{"compound": "As1 Ga1 Mo7 O48 Si15", "space_group": "P1, #1", "method": "r2SCAN+U", "heat of formation [eV/atom]": -2.60}